Computed values

Calculations on the reaction GaCl(g) → GaCl* (adsorption of a growth species) on clean GaP(001)-2×4 with mixed dimers (2.36 nm² supercell) with r2SCAN+rVV10 (remark: a bond of the slab itself opens; charges from the smooth valence density) yield a Bader charge of the adsorbed Ga atom of 0.76 e and a Bader charge of the adsorbed Cl atom of -0.61 e.